{"formula": "interfacial O in Si(111)/SiO2 (hop path Si⁰→Si³⁺→O, model E, entry #50, r(Si–Si) = 2.34 Å, θ(Si–O–Si) = 136°)", "xc": "HSE06 (VASP, on relaxed structures, arrangements: 3)", "formation energy relative to the atom in crystalline Si [eV]": -0.77}
{"formula": "C in a film-side void at the a-Ti0.62Si0.38/Si interface (sample 2, site 1, neighbors: 3 Ti)", "xc": "HSE06 + spin-orbit coupling", "segregation energy from the bulk [eV]": -1.25, "shift of the electron barrier [eV]": -0.01}
{"formula": "Sb for Si in plane 1 (site 2, with 2 Ti and 2 Si as neighbours) at a contact of amorphous Ti0.50Si0.50 on Si, sample 10", "xc": "a tunnelling model on HSE06 + spin-orbit coupling", "log10 of the contact resistivity in Ω cm²": -9.35}
{"formula": "oxygen adlayer on an Ir(111) slab strained by -1.4%", "xc": "RPA (VASP, free layers: 2, layers: 4)", "O adsorption energy at 1/4 ML [eV]": -1.53}
{"formula": "a (10-15) grain boundary in Ru with S in hole 1", "xc": "PET-MAD (a learned potential)", "segregation energy per defect [eV]": -1.30, "boundary energy [J/m²]": 1.04, "excess volume [Å]": 0.469}
{"formula": "oxygen on a monolayer of Al on Ir on Al(111) at +2% strain", "xc": "the mean of r2SCAN and BEEF-vdW", "O adsorption energy at 1/4 ML [eV]": -4.62, "change in work function at 1/4 ML [eV]": 0.20, "energy of swapping the top two layers under oxygen [eV/atom]": 2.4}
{"formula": "O adlayer on a monolayer Al film on the W(110) substrate", "xc": "r2SCAN (VASP, free layers: 2, k points: 12, layers: 6, spin orbit: False)", "O adsorption energy at 1/4 ML [eV]": -4.73, "O adsorption energy from 1/4 to 1/2 ML [eV]": -4.36}
{"formula": "(21-30) grain boundary of ruthenium", "xc": "r2SCAN (VASP, on a learned potential's structure, cutoff ev: 450, mesh ang: 34, semicore: True)", "boundary energy [J/m²]": 1.94}